Simulation summary

1. an extra Ca atom in amorphous LaAlO3, charge +2, mean over cells' lowest sites: r²SCAN (remark: a learned potential made the glass) Bader charge on the Ca atom 1.60 e, M_tot 0.0 Bohr magnetons
2. wurtzite GaN [P63mc], Ca on Ga's site next to Sn on Ga's site, charge 0, atom: Ca with 4 N at 2.21 to 2.26 Å, part of the defect: r²SCAN ground-state Bader charge of Ca 1.43 e